Formula, Symmetry, Case, Theory, Result
HgCu2SiS4, No. 7, shear strain of +3% between the [001] and [010] directions, CHGNet 0.3.0 (machine-learned potential), E(ε) − E(0) 0.486 meV/atom; σ_shear 0.268 GPa
SnInAg10, No. 12, +3% equibiaxial strain in (001), PET-OMat-S (machine-learned potential), E(ε) − E(0) 2.833 meV/atom; average of the two in-plane principal stresses (tension taken as positive) 0.641 GPa